{"compound": "TiN(111) terminated by a full O overlayer where the next N plane would sit, with one H per three O", "system": "reaction RuCp2 → C10H9Ru* + H* (by C-H scission; RuCp2 = bis(cyclopentadienyl)ruthenium), 0.93 nm² cell", "method": "r2SCAN+rVV10", "remark": "not checked against measurements", "reaction energy with the products still adsorbed, referenced to the separated reactants [eV]": 1.12}
{"compound": "cobalt disilicide", "space_group": "Fm-3m", "system": "Al diffusion by exchange with a vacancy, on Si's site, paired with a vacancy of Si, rich limits set by the pure elements or spontaneous vacancies, ignoring other compounds", "method": "optB86b-vdW on r2SCAN geometries", "remark": "the same calculation in r2SCAN missed its lab check; a structure wasn't relaxed in its final electronic state; a saddle isn't fully relaxed; an upper bound; diffusion in real samples may be far faster", "activation energy of diffusion with equilibrium vacancies, Co-rich [eV]": 3.16, "activation energy of diffusion with equilibrium vacancies, Si-rich [eV]": 3.83}
{"compound": "gaseous SnCl4(PH3)", "system": "name: tetrachloro(phosphine)tin", "method": "binary-encounter-Bethe (BEB) theory on Hartree-Fock orbitals with an ωB97M-V threshold", "remark": "not checked against measurements", "Maxwellian EII rate coefficient at kT_e = 2 eV [m³/s]": 3e-16, "Maxwellian EII rate coefficient at kT_e = 3 eV [m³/s]": 3.1e-15, "Maxwellian EII rate coefficient at kT_e = 5 eV [m³/s]": 2.4e-14, "Maxwellian EII rate coefficient at kT_e = 10 eV [m³/s]": 1.3e-13}
{"compound": "a single Hf adatom on Ru(0001)", "method": "DFT-PBEsol", "remark": "the same calculation in r2SCAN+rVV10 missed its lab check on metal adatoms", "adsorption energy relative to the free atom (negative = bound) [eV]": -7.851}